Sr2C2S [Cmme] | HSE | calculated minimum direct band gap: 2.76 eV
Li4Ca3Si2N6 [C2/m] | HSE | calculated minimum direct band gap: 4.02 eV